Simulation summary

Q: What does r2SCAN+rVV10 give for the band of the Hf-Cl stretch of Cl bonded to Hf (one mode per cell) at the reacting site after the step O-H* + O-HfCl3* → (O)2HfCl2* + HCl (earlier: HfCl4 binds at O-H and loses Cl as HCl) on a-InGaZnO$_4$ surface at a coverage of 6.9 OH/nm² (cell area 1.2 nm²) (remark: such values missed their lab check in r2SCAN+rVV10; one small patch, and a learned potential made the glass; the product may have lower forms; less sure, as it couples to atoms that were held)?
A: The band position (harmonic approximation) is 348 cm⁻¹ and the harmonic frequency with H replaced by D is 351 cm⁻¹.

Q: What does r2SCAN give for a C self-interstitial next to Ge on a lattice site in carbon (C) [Fd$\bar{3}$m] (charge -1, Cs symmetry, local vibrational mode: the 4th highest of 5 found about its light atoms, mostly of atoms other than the defect's C) (remark: the defect has a further local mode, which wasn't calculated)?
A: The harmonic wavenumber ν̃ is 1443 cm⁻¹ and the ω$_{harm}$ (¹²C → ¹³C at one C 1.32 Å from defect C) is 1418 cm⁻¹.

Q: What does PBEsol give for the band of the twist of NH2 bonded to Ru and Si (mixed with the rock of CH3 bonded to C; 2 modes per cell) at the reacting site after the step Ru(dmbd)(CO)3 → Ru(dmbd)(CO)2* + CO (dmbd = 2,3-dimethylbutadiene) on (0001) surface of β-Si$_3$N$_4$ bearing 6.0 NH$_2$ and 6.0 NH per square nanometer (cell area 1.5 nm²) (remark: such values missed their lab check in r2SCAN+rVV10; the product may have lower forms)?
A: The intensity-weighted mean harmonic frequency is 986 cm⁻¹.

Task: estimate the RPBE at r2SCAN's lattice result for Si on Hf's site next to Ti on Hf's site in monoclinic HfO2 [P21/c] (charge -1, C1 symmetry, local vibrational mode: the highest of 3, mainly a stretch of O-Si) (remark: its lab check passed, but had no case like this).
Answer: harmonic wavenumber ν̃ 841 cm⁻¹

Q: What does PBEsol give for the band of the bend of SiH bonded to three Ru (mixed with the antisymmetric stretch of H bonded to Ru and Si; symmetric stretch of H bonded to Ru and Si; the highest in wavenumber of 3 such; one mode per cell) at the reacting site before the step Cl* + SiH3* → SiH3Cl (earlier: SiH3Cl dissociates at its bond to Cl) on Ru(0001) (clean) (cell area 1.0 nm²) (remark: such values missed their lab check in r2SCAN+rVV10)?
A: The band position (harmonic approximation) is 674 cm⁻¹.

Task: estimate the r2SCAN+rVV10 result for the band of the Si-C stretch of CH bonded to C and Si (mixed with the motion of the slab's own bonds; 2 modes per cell) at the reacting site after the step C2H2(g) → C2H2* (at the two atoms of one dimer (bare Si and bare Si)) on otherwise H-covered Si(001)-2×1 (2.4 nm² cell) (remark: the product may have lower forms).
Answer: harmonic wavenumber ν̃ probed by a surface-normal electric field 694 cm⁻¹ and harmonic IR band position for light polarized parallel to the surface 714 cm⁻¹

Task: estimate the r2SCAN+rVV10 result for the band of the bend of OH bonded to Si (mixed with the Si-O stretch of OH bonded to Si; motion of the slab's own bonds; one mode per cell) at the reacting site before the step O-H* + GaMe3 → O-GaMe2* + CH4 on hydroxylated α-cristobalite SiO$_2$(101) (single silanols, 4.9 OH/nm²) (cell area 1.6 nm²) (remark: such values missed their lab check in r2SCAN+rVV10).
Answer: band position (harmonic approximation) 983 cm⁻¹

Q: What does HSE06 give for substitutional N on the S site next to substitutional F on the S site in 2H-molybdenum disulphide [P6$_3$/mmc] (2H polytype, at the measured lattice, charge 0, C3v symmetry, local vibrational mode: the highest of 3)?
A: The harmonic wavenumber ν̃ is 622 cm⁻¹.

Task: estimate the RPBE at r2SCAN's lattice result for substitutional Si on the La site in hexagonal lanthana (charge +1, nearly C3v symmetry, local vibrational mode: the 2nd highest of 3, mostly of atoms other than the defect's Si) (remark: its lab check passed, but had no case like this).
Answer: harmonic wavenumber ν̃ 774 cm⁻¹

Q: What does PBEsol give for the band of the rock of CH3 bonded to three Mo (mixed with the symmetric Mo-C stretch of CH3 bonded to three Mo; the lower in wavenumber of 2 such; one mode per cell) at the reacting site after the step NMe2* → NMe* + CH3* (earlier: NMe2 is adsorbed alone) on Mo(110) (clean) (cell area 1.1 nm²) (remark: such values missed their lab check in r2SCAN+rVV10; the product may have lower forms)?
A: The band position (harmonic approximation) is 469 cm⁻¹.

Q: What does r2SCAN+rVV10 give for the band of the C-H stretch of CH bonded to two C and Ir (the lower in wavenumber of 2 such; one mode per cell) at the reacting site before the step C5H5* + H* → CpH (earlier: CpH dissociates at a bond to H) on Ir(111) (clean) (cell area 1.0 nm²) (remark: such values missed their lab check in r2SCAN+rVV10)?
A: The band position (harmonic approximation) is 3110 cm⁻¹, the anharmonic wavenumber estimated from a Morse potential is 2978 cm⁻¹ and the harmonic frequency with H replaced by D is 2292 cm⁻¹.

Task: estimate the r2SCAN result for substitutional B on the Ga site next to substitutional Al on the Ga site in gallium(III) nitride (GaN) (charge +1, Cs symmetry, local vibrational mode: the 5th highest of 10 found about its light atoms, in a phonon gap) (remark: its lab check passed, but had no case like this; further local modes may be missing).
Answer: harmonic wavenumber ν̃ 421 cm⁻¹, harmonic vibrational frequency with the defect's ¹¹B replaced by ¹⁰B 421 cm⁻¹ and harmonic wavenumber after ¹⁴N → ¹⁵N isotope substitution at an N site 1.88 Å from the defect Al atom 416 cm⁻¹